Calculated properties

PET-MAD, by classical dynamics predicts that ZnWO4 (space group P2/c) (temperature: 1600) has an average linear CTE (300–1600 K, MD with a universal MLIP) of 13.1 10⁻⁶/K.

PET-MAD, by classical dynamics gives TiNiAs (space group Pnma) (temperature: 1600) an average linear CTE (300–1600 K, MD with a universal MLIP) of 14.8 10⁻⁶/K.